DFT results

At the r2SCAN+rVV10 level, the reaction GeH2* → Ge* + H2(g) (elimination from an adsorbed fragment; the group's H leaves with one of its own H atoms) bridging the two atoms of one dimer (Ge and Ge) on Si(001) 2×1 surface with the first layer replaced by Ge, without co-adsorbates (2.36 nm² cell) (remark: the surface rearranged as it relaxed) shows a zero-point correction to the activation barrier of -0.09 eV and a ZPE(separated products) − ZPE(initial state) of -0.13 eV. At the r2SCAN+rVV10 level, the reaction N-H* + SiMe2(NMe2)2 → N-SiMe2(NMe2)* + HNMe2 (first ligand exchange) on beta-Si3N4 (0001) surface, 6.0 NH2/nm² + 6.0 NH/nm² (1.50 nm² cell) shows a zero-point vibrational energy (ZPVE) correction to the barrier height, measured from the adsorbed state of -0.03 eV, a ΔE_ZPE of the TS with respect to the separated reactants of -0.02 eV, a zero-point correction to E_ads before reaction of 0.01 eV and a ZPE contribution to the overall reaction energy, with reactants and products both at infinite separation of 0.04 eV. According to r2SCAN+rVV10, the reaction O-Hf(C5H5)(NMe2)2* + O3 → O-Hf(NMe2)2(C5H5O3)* (oxidant's insertion; following O-H* + HfCp(NMe2)3 → O-Hf(C5H5)(NMe2)2* + HNMe2; the grafted Hf is bonded to one O of the surface) on α-cristobalite SiO2(101) with single silanols (one OH per surface Si) at 4.9 per nm² (1.63 nm² cell) (remark: an electron probably moves on adsorption; its electronic state is in doubt; the surface has already gained unpaired spins) has a zero-point vibrational energy (ZPVE) correction to the barrier height, measured from the adsorbed state of 0.01 eV and a zero-point correction to E_ads before reaction of 0.02 eV. At the r2SCAN+rVV10 level, the reaction Si2H6(g) → Si2H5* + H* (dissociative adsorption) at the two atoms of one dimer (bare Si and bare Si) on clean Si(001)-2×1 (4-dimer supercell) (1.18 nm² cell) shows a zero-point vibrational energy (ZPVE) correction to the barrier height, measured from the adsorbed state of -0.03 eV, a ΔE_ZPE of the TS with respect to the separated reactants of 0.00 eV, a zero-point correction to E_ads before reaction of 0.03 eV and a change in the product's energy relative to the separated reactants on including ZPE of 0.04 eV. According to r2SCAN+rVV10, the reaction H2(g) + Cl* → H* + HCl(g) (exchange with a surface group; the two bonds swap partners) at a surface Si atom on 4H-SiC(0001) with H on all other sites (a neighbouring Si bears H, 0.98 nm² cell) has a zero-point vibrational energy (ZPVE) correction to the barrier height, measured from the adsorbed state of 0.06 eV, a ΔE_ZPE of the TS with respect to the separated reactants of 0.09 eV, a zero-point correction to E_ads before reaction of 0.03 eV and a ZPE contribution to the overall reaction energy, with reactants and products both at infinite separation of 0.10 eV. According to r2SCAN+rVV10, the reaction H2O → OH* + H* (dissociative adsorption) on Ru(0001)-(2×2)-O surface (0.25 ML, hcp sites) (1.01 nm² cell) has a zero-point vibrational energy (ZPVE) correction to the barrier height, measured from the adsorbed state of -0.11 eV, a ΔE_ZPE of the TS with respect to the separated reactants of -0.01 eV, a zero-point correction to E_ads before reaction of 0.10 eV and a change in the product's energy relative to the separated reactants on including ZPE of 0.03 eV. At the r2SCAN+rVV10 level, the reaction N-H* + TiCl4 → N-TiCl3* + HCl (first ligand exchange) on TiN(111), with a full layer of NH in the places of the next N (0.93 nm² cell) shows a zero-point vibrational energy (ZPVE) correction to the barrier height, measured from the adsorbed state of -0.14 eV, a ΔE_ZPE of the TS with respect to the separated reactants of -0.15 eV, a zero-point correction to E_ads before reaction of -0.01 eV and a ZPE contribution to the overall reaction energy, with reactants and products both at infinite separation of -0.12 eV. At the r2SCAN+rVV10 level, the reaction H* + H* → H2(g) (recombinative desorption) at the two atoms of one dimer (Si-H and Si-H) on Si0.25Ge0.75(001)-2×1:H (2.51 nm² cell) (remark: one random arrangement of the alloy) shows a zero-point correction to the activation barrier of -0.10 eV and a ZPE(separated products) − ZPE(initial state) of -0.16 eV. According to r2SCAN+rVV10, the etch step (*F)(*O)TiF3 → the surface without it + TiF4(g) (TiF4 leaving; once the site has reacted with 4 HF) on adsorbate-free anatase TiO2(101) (1.16 nm² cell) (remark: the saddle covers only part of the step) has a zero-point correction to the activation barrier (from an intermediate) of -0.01 eV. According to r2SCAN+rVV10, the reaction Ga(CH3)3(g) → Ga(CH3)2* + CH3* (dissociative adsorption) at the two atoms of one dimer (bare As and bare As) on clean GaAs(001)-β2(2×4) (the dimer is a top one, 2.55 nm² cell) has a zero-point vibrational energy (ZPVE) correction to the barrier height, measured from the adsorbed state of 0.01 eV, a ΔE_ZPE of the TS with respect to the separated reactants of 0.04 eV, a zero-point correction to E_ads before reaction of 0.03 eV and a change in the product's energy relative to the separated reactants on including ZPE of 0.08 eV. At the r2SCAN+rVV10 level, the reaction GaCl3(g) → GaCl2* + Cl* (dissociative adsorption) at the two atoms of one dimer (bare Ge and bare Ge) on otherwise Cl-covered Ge(001)-2×1 (2.56 nm² cell) (remark: the saddle covers only a later part of the step) shows a zero point energy correction to the activation barrier from the path's start of 0.00 eV and a ΔE_ZPE of the TS with respect to the separated reactants of 0.03 eV. According to r2SCAN+rVV10, the reaction O-H* + Hf(NMe2)4 → O-Hf(NMe2)3* + HNMe2 (first ligand exchange) on a-HfO2 with 6.7 OH/nm² (1.19 nm² cell) (remark: one patch of a glass that a learned potential made) has a zero-point vibrational energy (ZPVE) correction to the barrier height, measured from the adsorbed state of -0.09 eV, a ΔE_ZPE of the TS with respect to the separated reactants of -0.06 eV, a zero-point correction to E_ads before reaction of 0.03 eV and a ZPE contribution to the overall reaction energy, with reactants and products both at infinite separation of 0.03 eV.